Compound	Case	Theory	Remark	Mean length of the bonds involved in the stretch [Å]	Cartesian interatomic force constant along the bond [eV/Å²]	Portion of the band attributable to the stated motion [%]
bare Ge(100), with buckled dimers (p(2×2))	band of the Hf-N stretch of N bonded to two C and Hf (mixed with the rock of CH3 bonded to N; symmetric N-C stretch of CH3 bonded to N; one mode per cell) at the reacting site after the step Hf(NMe2)4 → Hf(NMe2)3* + NMe2*, 1.3 nm² cell	r2SCAN+rVV10	the product may have lower forms	1.996	20.1	44